Calculated properties

| Compound | Space group | Method | Mean electron mass [electron masses] |
|---|---|---|---|
| ordered Hg0.2Zn0.8Te | R3m | AM05 | 0.05 |